Computed values

crystal; case; functional; remark; ΔE‡ (from the adsorbed state) [eV]; transition-state energy relative to the separated reactants [eV]
Si(100)-(2×1), with one H on each dimer atom; reaction Si-H* + GeCl4 → Si-GeCl3* + HCl, 1.18 nm² cell; r²SCAN+rVV10; "this method missed its lab check on barriers; other bonds change too"; 1.64; 1.32